First-principles data

cleavage of the Si–O bond by aqueous H2F3⁻ in the Si(OH)3-OSiH3 cluster model of SiO2, 3 additional explicit water molecules, 1 M etchant, associative mechanism by r2SCAN-D4/SMD//B3LYP-D4 (remark: this method missed its lab check; the change with temperature is unreliable) => log10 of the Eyring rate per bond in s⁻¹ (80 °C, 1 mol/L of etchant) 4.6